{"formula": "HfSSe", "sg": "C2/m", "case": "free-standing 2D crystal, 2 layers", "xc": "r²SCAN+D3(BJ)", "conduction-band effective mass [mₑ]": 0.38}